{"compound": "one excess Y atom in hydrogenated a-SiCN at 39 at.% H", "system": "in charge state +1, mean value across supercells", "method": "r2SCAN+rVV10 on r2SCAN geometries", "remark": "not checked against measurements; the glass is a bond-switching model; a lower path may be missing", "diffusion barrier for 10 Å of travel starting at the global-minimum site [eV]": 3.70}
{"compound": "amorphous SiO2 film surface with an areal OH density of 4.1/nm²", "system": "MoF6 adsorbed on a full inhibitor layer of (dimethylamino)trimethylsilane (bound by SiMe3(NMe2) + H* → SiC3H9* + C2H7N; 2.8 per nm²), A = 1.45 nm², P = 10 Pa", "method": "transition-state theory on rev-vdW-DF2//r2SCAN+rVV10", "remark": "not checked against measurements; one patch of a glass that a learned potential made; the slab has a lower form; with estimated vibrations", "log10 of the equilibrium fractional coverage by the intact molecule at 400 °C, ignoring reactions": -10.3}
{"compound": "clean (0001) surface of ruthenium", "system": "reaction PhSH → S* + C6H5* + H* (in which further bonds part too; PhSH = benzenethiol), A = 1.01 nm², P = 10 Pa", "method": "transition-state theory on rev-vdW-DF2//r2SCAN+rVV10", "remark": "this method missed its lab check on sticking probabilities; with estimated vibrations", "log10(k/s⁻¹) from the adsorbed state at 250 °C": 7.4}
{"compound": "gas-phase reaction PtMe2(PMe3)2 → PtMe(PMe3)2 + Me", "method": "CCSD(T)//PBE0-D3(BJ)", "remark": "not checked against measurements", "reaction enthalpy for bond cleavage at 298 K [kJ/mol]": 285.6}
{"compound": "removal of one neutral hydrogen atom from gaseous V(O)H3⁻ to leave V(O)H2⁻", "method": "ωB97M-V//ωB97X-D3(BJ)", "remark": "not checked against measurements; unsure, as CCSD(T) disagrees", "energy change on dissociation at 0 K [eV]": 2.42}
{"compound": "clean β-Si3N4(0001)", "system": "reaction Hf(NEtMe)4 → Hf(NEtMe)3* + NEtMe* (dissociative adsorption), 1.50 nm² surface cell", "method": "r2SCAN+rVV10", "remark": "not checked against measurements; other bonds change too", "product energy referenced to the separated reactants [eV]": -5.98}
{"compound": "amorphous InGaZnO4", "system": "O atom (bonded to 1 In, 2 Ga and 1 Zn; 2.92 Å from the defect) at an O vacancy (charge 0; the missing O was bonded to 2 In and 2 Ga; nearest metals In at 1.6 Å, Ga at 2.0 Å, Ga at 2.4 Å, In at 2.6 Å and Zn at 2.9 Å)", "method": "LAK on r2SCAN geometries", "remark": "such values missed their lab check; a learned potential made the glass", "¹⁷O QCC (C_Q) [MHz]": -3.42}
{"compound": "gas-phase dissociative ionization e⁻ + Si(vinyl)Cl2 → Si(vinyl)Cl⁺ + Cl + 2 e⁻", "method": "r2SCAN-D4//ωB97X-D3(BJ)", "remark": "not checked against measurements", "thermodynamic threshold energy at 0 K [eV]": 11.79}
{"compound": "otherwise H-passivated Si(110) surface", "system": "reaction AlCl3(g) → AlCl2* + Cl* (dissociative adsorption) at two bonded surface atoms (bare Si and bare Si), 1.25 nm² surface cell", "method": "RPBE//r2SCAN+rVV10", "remark": "not checked against measurements", "product energy referenced to the separated reactants [eV]": -1.17}
{"compound": "clean (110) surface of molybdenum", "system": "bis(ethylbenzene)molybdenum adsorbed, 1.12 nm² supercell", "method": "optB88-vdW//r2SCAN+rVV10", "remark": "not checked against measurements; a structure isn't fully relaxed; crowded by its periodic images; the adsorbed molecule has a nearly broken bond", "molecular adsorption energy (negative if bound) [eV]": -3.22}
{"compound": "otherwise H-covered Si(110)", "system": "reaction Br* + H* → HBr(g) (recombinative desorption) at two bonded surface atoms (Si-Br and Ge-H), 1.25 nm² cell", "method": "transition-state theory on HSE06-D3(BJ)//r2SCAN+rVV10", "remark": "r2SCAN+rVV10 missed its lab check on barriers; the products lie above the transition state", "lg(k/s⁻¹) at 400 °C": -4.0, "lg(k/s⁻¹) at 600 °C": 0.1, "lg(k/s⁻¹) at 800 °C": 2.6, "lg(k/s⁻¹) at 1000 °C": 4.3}
{"compound": "Rh(C2H4)(acac) adsorbed on Rh(111)", "system": "acac: acetylacetonate", "method": "rev-vdW-DF2", "remark": "this method missed its lab check", "formation energy w.r.t. Rh(s) + CH4(g) + H2O(g) + H2(g) [eV]": 6.40}
{"compound": "conversion of [WO2(C2H3O2)(OH)3]²⁻ and C2H4O2 to [WO2(C2H3O2)2(OH)2]²⁻ and H2O in the aqueous phase", "system": "ligand, in any protonation state: acetate", "method": "ωB97M-V/SMD//B3LYP-D4 with 12 explicit outer waters", "remark": "not checked against measurements, and ωB97M-V/SMD's mean absolute error on binding constants is 1.8 log units", "log10 equilibrium constant (25 °C)": 5.8, "ΔrG° at 25 °C [kJ/mol]": -33.4}
{"compound": "wurtzite GaN", "space_group": "P63mc", "system": "Nb on Ga's site, net spin 1 μB at charge +1 and 2 μB at charge 0", "method": "HSE06 hybrid DFT", "mass-weighted structural difference ΔQ = (Σ mi ΔR_i²)^½ between charge states +1 and 0 [amu^½ Å]": 1.35, "maximum displacement of any atom between the q = +1 and q = 0 geometries [Å]": 0.10}
{"compound": "cubic diamond (C)", "system": "cobalt on a lattice site, lowest-energy structure taken separately for each charge", "method": "DD-r2SCAN", "(+/0) CTL above the VBM [eV]": 2.00, "rate of change with pressure of ET − EV for the (+1/0) level [meV/GPa]": 4, "pressure coefficient of EC − ε(+1/0) [meV/GPa]": 2}
{"compound": "polar Pca2₁ phase of ZrO2 with 3.12 cat.% Ni and compensating vacancies on 1.56% of O sites", "system": "zero stress, one Zr31NiO63 SQS supercell, best unconstrained minimum-energy path found for switching 32 f.u.", "method": "DFT (PBEsol)", "remark": "not checked against measurements; its saddle is one of uniform reversal", "polarisation switching barrier [meV per formula unit]": 31.8}
{"compound": "ordered Ge0.25Si0.75", "space_group": "P-4m2", "system": "silicon-site bismuth, ordered alloy, Wyckoff position 2g with 2 Si and 2 Ge neighbors at an average distance of 2.38 Å", "method": "r2SCAN with HSE06 band edges", "remark": "a further charge may be stable; this method missed its lab check", "most positive stable charge [e]": 1, "lower end of the stable charge-state range [e]": 0.00}
{"compound": "nitrided SiO2 on Si(110)", "system": "Si atom (bonded to 1 H at 1.49 Å and 3 Si at 2.34 to 2.37 Å; 0.7 Å into the Si from the interface) in a stack", "method": "PBEsol ΔSCF on HSE06 geometries", "remark": "atoms' shifts narrowly missed their lab check; one small model of the interface; the frozen core made Si's shifts 12% too large in test molecules", "silicon 2p binding energy minus its average over the interior of the Si layer [eV]": -0.09, "Si 2p binding-energy shift in the initial-state approximation, referenced to the mean line inside the silicon [eV]": -0.41, "final-state term of ΔEB(Si 2p) relative to the mean line in the Si interior [eV]": 0.32}
{"compound": "SiO2 on strained Si0.75Ge0.25(001), lattice-matched in-plane to Si", "system": "Si dangling bond (backed by two Si and one Ge, a model of the Pb1 centre) near the interface, 1.0 Å into the Si0.75Ge0.25 from interface 1, total charge +1, reaction: Si-H + H on an anion → bare Si + H2", "method": "HSE06 + transition-state theory with a kT/h prefactor", "remark": "one path at one site in one model; the H2 is bound to the site; the reactants have a lower arrangement; this method missed its lab check", "log10 of the zero-point-energy-corrected forward reaction frequency in Hz (s⁻¹) at 125 °C": 10.4, "log10 of the zero-point-energy-corrected forward reaction frequency in Hz (s⁻¹) at 400 °C": 11.7}
{"compound": "the reaction SiHI2* → SiHI* + I* on Si-terminated IrSi(011) (axes b < a < c)", "method": "r2SCAN+rVV10//rev-vdW-DF2", "remark": "not checked against measurements", "energy change of the surface reaction, each species adsorbed on its own [eV]": -0.51}
{"compound": "Al(CH3)2BrCl adsorbed on the Al/Sc-terminated Al3Sc(111) surface", "method": "RPBE//rev-vdW-DF2", "remark": "the same calculation in rev-vdW-DF2 missed its lab check", "formation energy relative to Al(s), HBr(g), CH4(g), HCl(g) and H2(g) [eV]": -1.47}
{"compound": "gas-phase dissociation SiMe3(NiPr2) → SiMe3 + NiPr2", "method": "PBE0-D3(BJ)//ωB97X-D3(BJ)", "remark": "not checked against measurements", "BDE(0 K) [eV]": 3.71}
{"compound": "hydroxylated monoclinic ZrO2(-111), with 4.5 bridging OH per nm²", "system": "H2O adsorbed on a full inhibitor layer of butanethiol (bound by BuSH + OH* → C4H9S* + H2O; 3.0 per nm²), 1.33 nm² cell", "method": "r2SCAN+rVV10", "remark": "this method missed its lab check on layers' densities and losses", "molecular adsorption energy (negative if bound) [eV]": -0.92}
{"compound": "monoclinic HfO2", "space_group": "P2_1/c", "system": "nitrogen at an interstitial site next to nitrogen at an interstitial site, charge 0, C1 symmetry, atom: one of the defect's two N, with 1 N and 3 Hf as neighbours", "method": "r2SCAN meta-GGA", "ωE (stiffest axis, all other atoms clamped) [cm⁻¹]": 1505, "Einstein wavenumber along the intermediate principal axis (all other atoms fixed) [cm⁻¹]": 554, "Einstein wavenumber along the softest principal axis (all other atoms fixed) [cm⁻¹]": 320}
{"compound": "amorphous Ta2O5 film surface with an areal OH density of 4.7/nm²", "system": "reaction O-H* + Ru(tmm)(CO)3 → O-Ru(CO)3(tmm·H)* (Ru(tmm)(CO)3 = tricarbonyl(trimethylenemethane)ruthenium) at a full inhibitor layer of (dimethylamino)trimethylsilane (bound by SiMe3(NMe2) + H* → SiC3H9* + C2H7N; 3.9 per nm²), less one molecule per cell,, A = 1.27 nm², P = 10 Pa", "method": "transition-state theory on HSE06-D3(BJ)//r2SCAN+rVV10", "remark": "not checked against measurements; one patch of a glass that a learned potential made; the slab has a lower form; with estimated vibrations", "log10(k/s⁻¹) from the adsorbed state at 250 °C": -4.4}
{"compound": "gaseous Ru(CO)", "system": "name: carbonylruthenium", "method": "PBE0-D3(BJ)//ωB97X-D3(BJ)", "remark": "the singlet is spin-contaminated, so the true gap is probably about twice this", "relative electronic energy of the singlet (triplet = 0) [eV]": 0.34}
{"compound": "Br substitutional at the S site of freestanding single-layer 2H-MoS2", "method": "HSE06 hybrid DFT", "remark": "a further charge may be stable", "favoured charge state q for EF in the middle of the gap [e]": 1, "stable charge state, max. [e]": 1, "lowest accessible stable charge state q [e]": 0.00}
{"compound": "clean (111) surface of copper", "system": "reaction Hf(NEtMe)4 → C12H31HfN4* + H* (by C-H scission; Hf(NEtMe)4 = tetrakis(ethylmethylamido)hafnium) at a full inhibitor layer of ethanol (bound by EtOH → C2H5O* + ½ H2; 4.7 per nm²), less one molecule per cell,, 1.48 nm² supercell", "method": "optB88-vdW//r2SCAN+rVV10", "remark": "not checked against measurements; a product has no bond to the surface, and might desorb", "reaction energy with the products still adsorbed, referenced to the separated reactants [eV]": -0.08}
{"compound": "third transition state of the Si-Sn bond rupture mechanism in the wet etching of SiGeSn by aqueous HF2⁻ (cluster model SiH3-SnH3)", "system": "3 further explicit waters, etchant at 1 mol/L, associative path; at this point: Si-F forms and H transfer", "method": "B3LYP-D4/C-PCM", "Si(central)–Sn(leaving) bond length [Å]": 4.419, "absolute value of the imaginary frequency [cm⁻¹]": 144, "internuclear distance of the nascent Si–F bond [Å]": 2.302, "angle between the forming bond and the leaving-group bond [°]": 90}
{"compound": "gaseous AlF(OH)2", "system": "name: fluorodihydroxoaluminium", "method": "ωB97X-D3(BJ)", "r(Al-F) [Å]": 1.649, "centre-to-ligand Al–O distance [Å]": 1.688, "smallest F–Al–O valence angle [°]": 118, "θ_max(F–Al–O) [°]": 121, "θ_O-Al-O [°]": 121}
{"compound": "gaseous Sb(SH)2", "system": "name: bis(sulfanyl)antimony", "method": "CCSD(T)//ωB97X-D3(BJ)", "remark": "not checked against measurements", "IE_v [eV]": 7.37, "IP_ad [eV]": 7.29, "vertical electron affinity (VEA) [eV]": 1.25, "EA (adiabatic) [eV]": 1.87, "vertical electron detachment energy of the anion [eV]": 2.01}
{"compound": "gaseous ZrFCl3", "system": "name: trichlorofluorozirconium", "method": "r2SCAN-D4//ωB97X-D3(BJ)", "IE_v [eV]": 11.34}